Task: estimate the MACE-MPA-0 (machine-learned potential) result for Pt2RhCu3 (P4/mmm).
Answer: isotropic shear modulus μ (Hill approximation) 61.22 GPa, VRH Young's modulus 163.9 GPa, C11 283.4 GPa, C12 87.19 GPa, C13 148.6 GPa and C33 192.5 GPa